{"formula": "CH₃CH₂OH* → CH₂CH₂OH* + H* on Cp-precovered Mo(110) (2.3 Cp/nm²)", "case": "cell cross-section 1.75 nm^2", "xc": "harmonic transition-state theory on r2SCAN+rVV10//rev-vdW-DF2", "remark": "the same calculation in rev-vdW-DF2 missed its lab check on clean surfaces' barriers; any barrier to entering the layer is left out", "log10 of the reactive sticking coefficient at 300 °C, neglecting site blocking by the layer": -3.3}
{"formula": "Mo interstitial in a-CaMgSi₂O₆", "case": "charge: +3, configurational average over supercells", "xc": "r²SCAN", "remark": "a learned potential made the glass", "QTAIM charge of Mo at the start of migration [e]": 1.92, "total magnetic moment in the initial state of migration [μ_B]": 3, "closest-atom distance from Mo at the starting site for migration [Å]": 2.08, "network deformation energy of the glass in the initial configuration of the diffusion hop [eV]": 6.21}
{"formula": "amorphous phase of In-Ga-Zn-O with 3:2:1 cation stoichiometry", "case": "Ga atom (bonded to 5 O; 2.43 Å from the defect) at interstitial H (charge -1; as a hydroxyl; nearest metals Ga at 2.4 Å, In at 2.7 Å, Ga at 2.8 Å, Ga at 3.0 Å and Ga at 3.0 Å)", "xc": "HSE06 on r2SCAN geometries", "remark": "such values missed their lab check; a learned potential made the glass; metals trap two of the electrons, and in HSE06 such forms are almost never as stable as charge +1", "⁷¹Ga quadrupolar coupling constant C_Q [MHz]": -15.4}
{"formula": "a single O adatom on bare TiC(100)", "xc": "rev-vdW-DF2", "remark": "the same calculation in r2SCAN+rVV10 missed its lab check on barriers", "ΔE_hop, easy direction [eV]": 1.323}
{"formula": "bare AlN(10-10)", "case": "ordered monolayer of the phosphonic acid C12H11O3P (R-PO(OH)2 → RPO3H* + H*, R = biphenyl-4-yl, H* on a surface anion), 2.59 molecules per nm², 2 per cell", "xc": "rev-vdW-DF2", "remark": "not checked against measurements; protons moved, so the layer isn't quite the equation's product", "average reaction energy per adsorbate (uncoated surface and gas as reference, negative = favourable) [eV]": -6.92, "reaction energy per unit area relative to the uncoated surface and gas-phase molecules (negative = favorable) [eV/nm²]": -17.9}
{"formula": "amorphous In-Zn oxide (In:Zn = 1:2)", "case": "O atom (neighbours Zn at 2.07 Å (which has 4 O), Zn at 2.12 Å (4 O), In at 2.16 Å (5 O), In at 2.20 Å (5 O); 3.0 Å from the defect) at an O vacancy holding one H (charge +1; as H on metal; the missing O was bonded to 1 In and 3 Zn; nearest metals Zn at 1.9 Å, Zn at 2.0 Å, In at 2.3 Å, Zn at 2.6 Å and Zn at 3.4 Å)", "xc": "HSE06 ΔSCF on r2SCAN geometries", "remark": "not checked against measurements; a learned potential made the glass; without the cell's charged background, about 0.2 eV higher per unit of positive charge", "O 1s core-level binding energy shift relative to the O average in the defect-free film [eV]": -0.24}
{"formula": "a Si dangling bond (backed by three C) with P in place of the Si near the interface of nitrided SiO2 on the polar faces of 4H-SiC", "case": "0.7 Å into the 4H-SiC from interface 1, the Si face, (0001), of 4H-SiC against nitrided SiO2", "xc": "HSE", "remark": "one site in one model; this method missed its lab check", "+1/0 trap level above the valence band edge of 4H-SiC [eV]": 0.70}
{"formula": "bixbyite In2O3", "sg": "Ia-3", "case": "Al on In's site next to Zn on In's site, charge -1, on the In site with 6 O at 2.18 Å and the In site with 6 O at 2.13 to 2.23 Å, atom: Zn with 6 O at 2.06 to 2.35 Å, part of the defect", "xc": "r²SCAN", "ground-state q_Bader(Zn) [e]": 1.35}
{"formula": "gaseous MnCp(CO)(CNMe)", "case": "name: carbonyl(cyclopentadienyl)(methyl isocyanide)manganese", "xc": "ωB97M-V without VV10//ωB97X-D3(BJ)", "remark": "not checked against measurements; a ground state's spin is unsure", "orientationally averaged static electronic polarizability [Å3]": 20.6}
{"formula": "amorphous In-Ga-Zn oxide (In:Ga:Zn = 2:3:1)", "case": "Ga atom (bonded to 4 O; 2.44 Å from the defect) at interstitial H (charge +1; as a hydroxyl; nearest metals Ga at 2.4 Å, Ga at 2.5 Å, Ga at 2.6 Å, In at 2.8 Å and Zn at 2.8 Å)", "xc": "HSE06 on r2SCAN geometries", "remark": "such values missed their lab check; a learned potential made the glass", "⁷¹Ga quadrupolar coupling constant C_Q [MHz]": 22.6}
{"formula": "an O vacancy near the interface of amorphous ZrO2 on amorphous SiO2", "case": "0.3 Å into the amorphous SiO2 from interface 2, at a site bonded to 1 Si + 2 Zr", "xc": "HSE", "remark": "one site in one model", "total spin magnetic moment (q = +2) [μ_B]": 0.00, "shortest Zr–Zr internuclear distance across the vacancy with defect charge q = +2 [Å]": 3.39}
{"formula": "Sb_Si in tetragonal MoSi₂(110) (Mo/Si termination, site depth 4.5 Å)", "xc": "BEEF-vdW on rescaled rev-vdW-DF2 geometries", "remark": "the same calculation in rev-vdW-DF2 missed its lab check on pure metals", "ΔE_sub (Sb from SbH₃(g) − 3/2 H₂(g), Si to Si(s)) [eV]": 0.86}
{"formula": "TiTaN2", "sg": "I41/amd", "case": "Rh on N's site, an ordered alloy", "xc": "r²SCAN", "remark": "not checked against measurements", "Rh impurity formation energy, referenced to bulk Rh and N₂ [eV]": 5.83}
{"formula": "gold dialuminide", "sg": "Fm3̄m", "case": "unsupported 1.7-nm-thick nanosheet with (100) faces, made, 11 atomic planes, top and bottom surfaces terminated by aluminum", "xc": "PBEsol on rescaled r2SCAN geometries", "g(E_F), electronic density of states per atom at the Fermi level [states/(eV atom)]": 0.442}
{"formula": "Ti₂AlC", "sg": "P6₃/mmc", "case": "vacancy-mediated migration of Sb, occupying the Al lattice site, associated with a missing Al atom", "xc": "RPBE on r2SCAN geometries", "remark": "not checked against measurements", "binding energy of the solute–vacancy pair (positive values mean binding) [eV]": 0.21}
{"formula": "zinc-blende indium monophosphide", "sg": "F4̄3m", "case": "Ta_In, spin magnetic moments of 1 and 2 μB in charge states +1 and 0, respectively", "xc": "r²SCAN", "remark": "such values missed their lab check", "full width at half maximum of the emission band at 0 K for electron capture at charge +1 [eV]": 0.12, "PL FWHM (0 K, hole capture, initial charge 0) [eV]": 0.12}
{"formula": "TS(Ta(CH₃)₃Cl₂ + Br → Ta(CH₂)(CH₃)₂Cl₂ + HBr, gas-phase abstraction)", "case": "along the doublet reaction coordinate", "xc": "ωB97X-D3(BJ)", "d(C–H) of the breaking bond [Å]": 1.86, "Mayer bond index of the breaking C···H bond": 0.14, "r(Br–H) for the bond being formed [Å]": 1.46, "Mayer bond order of the incipient Br···H bond": 0.85}
{"formula": "*Ir(CH₂CHCH₂)(CO)₃ → *Ir(CH₂CCH₂)(CO)₃ + *H on Ir(211) predosed with oxygen to 7.7 atoms nm⁻²", "case": "cell cross-section 1.82 nm^2", "xc": "harmonic transition-state theory on rev-vdW-DF2", "remark": "this method missed its lab check on clean surfaces' barriers; an adsorbed state may be short-lived; it may split as it lands; the barrier may be too high, as the path starts above the reactants' lowest state; may be too fast, as any rise to the separated fragments isn't counted", "base-10 logarithm of the forward reaction rate constant in s⁻¹ at 200 °C": 5.5, "base-10 logarithm of the forward reaction rate constant in s⁻¹ at 300 °C": 6.8, "base-10 logarithm of the forward reaction rate constant in s⁻¹ at 400 °C": 7.7}
{"formula": "an extra Mo atom in amorphous SiO2 of low density", "case": "charge +2, Fermi level at mid-gap, mean over cells' lowest sites", "xc": "HSE06 on r2SCAN geometries", "remark": "not checked against measurements; the glass is a bond-switching model", "E_sol (ref. free Mo atom) [eV]": -0.86}
{"formula": "rhombohedral lanthanum aluminium oxide", "case": "Zn_Al, lowest formation energy configuration for each q", "xc": "DD-r2SCAN", "remark": "rough, as the host's stress is far from linear; not checked against measurements", "Ω_rel for q = +1 with E_F at the valence-band maximum [Å3]": 7.2, "relaxation volume for q = +1, E_F at the CBM [Å3]": 5.8}
{"formula": "alpha-quartz silicon(IV) oxide", "case": "N_O-Liᵢ complex, total magnetic moment 1 μB for q = -1 and 0 μB for q = -2, metastable configuration at q = -2", "xc": "r²SCAN", "remark": "one charge is never the lowest (negative U); the pair isn't bound at some charges; such values missed their lab check", "E(q = -1, R_eq of q = -2) − E(q = -1, R_eq of q = -1) [eV]": 2.22}
{"formula": "zinc-blende GaP", "sg": "F-43m", "case": "Ta on Ga's site, in its lowest form at each charge", "xc": "HSE", "remark": "not checked against measurements", "relaxation volume of the defect with charge 0 [Å3]": 7.1, "slope of the defect formation energy versus biaxial strain in the (001) plane (tensile positive) for charge state 0 [meV/%]": -44, "strain coefficient of the formation energy for uniaxial stress along [110], tension positive, charge state q = 0 [meV/%]": -22}
{"formula": "C at the Ir/β-Si₃N₄ coincidence phase boundary, (111) plane of Ir against (0001) plane of β-Si₃N₄", "case": "ground-state interstitial site, one solute per 1.60 nm² of interface, 25:3 surface-cell match, rotation angle 30°, Si₃N₄ under 3.2% and 3.2% in-plane strain", "xc": "r²SCAN", "remark": "not checked against measurements; an idealized interface, with no sites tried inside the Si3N4; may include a gain of the host's own", "segregation energy with respect to the interstitial solute in bulk Ir (negative if bound) [eV]": -3.09}
{"formula": "amorphous phase of In-Ga-Zn-O with 1:4:1 cation stoichiometry", "case": "Ga atom (bonded to 4 O; 2.94 Å from the defect) at an O vacancy holding two H (charge 0; as two H on metals; the missing O was bonded to 1 In, 1 Ga and 2 Zn; nearest metals Zn at 1.9 Å, Zn at 2.0 Å, In at 2.2 Å, Ga at 2.3 Å and Ga at 3.6 Å)", "xc": "r²SCAN", "remark": "not checked against measurements; a learned potential made the glass; includes a lasting rearrangement of the glass; with the core hole its sign may differ", "Ga 1s BE shift (initial state only) vs. mean Ga BE of the defect-free film [eV]": -0.03, "initial-state chemical shift of the Ga 1s XPS binding energy from the same atom's defect-free value [eV]": 0.00}